We ran r2SCAN-D4//ωB97X-D3(BJ) on the loss of Cl⁻ from InCl2(AsH3) on gas-phase electron attachment to leave neutral InCl(AsH3) (remark: not checked against measurements) and found that its thermochemical onset at 0 K is -1.31 eV. When the gas-phase dissociative electron attachment e⁻ + Hmmp → (CH3)2COH + CH2OMe⁻ (rearranged) (parent molecule: 1-methoxy-2-methyl-2-propanol) is calculated with CCSD(T)//ωB97X-D3(BJ) (remark: not checked against measurements), the thermochemical onset at 0 K is 1.79 eV.